Computed values

Crystal	System	Method	Remark	Result
c-CH2CH2CHCHCH/Ru(0001)	-	r2SCAN+rVV10//rev-vdW-DF2	the same calculation in rev-vdW-DF2 missed its lab check	reaction energy of formation from gaseous CH4 and gaseous H2 3.86 eV
one N atom replacing one O atom in a-InGaZnO4	at an O site originally bonded to Ga at 1.92 Å, Zn at 2.00 Å, Ga at 2.11 Å, In at 2.25 Å, Fermi level at the conduction band minimum, against ½N2 and ½O2	HISS	a learned potential made the glass; not checked against measurements, and a related check on crystals missed; one site in one model	E_form, charge state +1 6.31 eV; E_form, charge state -1 3.46 eV